First-principles data

HSE06 predicts that antiperovskite Mn4N [Pm-3m] (+1% uniaxial strain along [001]) has a min. optical phonon freq. at Γ (imag. as negative) of 189.4 cm-1.
r2SCAN gives Mn2CoSi [F-43m] (lattice fixed to that of Mn2RuSi) (remark: doubtful: a control may not isolate what it is meant to, or may not be quite as described) a min. optical phonon freq. at Γ (imag. as negative) of 182.4 cm-1.
SG4 gives NiSe6Br2 [P-1] (lattice fixed to that of PdSe6Br2) a computed E_g (direct) of 0.492 eV.
PET-MAD-S 1.6 (machine-learned potential) gives PdPtAu2Cu2In2 [C222] a polycrystalline transverse sound velocity of 1.479 km s⁻¹ and a Debye characteristic temperature from elastic data of 197.4 K.
r2SCAN+D3(BJ)-ATM+SOC predicts that Cu2ZnGeTe4 [I-4] (-1% biaxial strain in the (001) plane) has a strain-induced change in total energy of 1.265 meV atom⁻¹ and a mean in-plane stress σ_∥ (positive = tensile) of -0.764 GPa.
RS-DDH+SOC gives Sr4Li3AgAs4 [Imm2] a computed electronic band gap of 1.38 eV.
HSE06 predicts that BeCd2Zn5Te8 [R3m] has a computed electronic band gap of 1.87 eV.
optB86b-vdW predicts that Pb2AlNbO6 [Pmm2] (remark: doubtful: it includes the strain energy of another functional's geometry) has a formation energy per atom of -2.38 eV/atom.
N12 gives Ti6InSn [Pm-3] a density of states N(E) averaged over approximately E_F ± 0.2 eV of 1.529 states/eV per atom.
HSE06 predicts that Mg6InAl [P4/mmm] (remark: doubtful: it includes the strain energy of another functional's geometry) has a formation energy per atom of -0.04 eV/atom.
PBEsol gives chalcopyrite ZnGeP2 [I-42d] (+1% (110) biaxial strain) (remark: doubtful) a static relative permittivity of 14.1. Experiment gives unstrained ZnGeP2 (chalcopyrite, I-42d) a static permittivity of 11.48.
r2SCAN+D3(BJ)+SOC predicts that InScAl3N5 [R3m] (-1.2% uniaxial deformation along [0001]) has a computed E_g (direct) of 2.092 eV.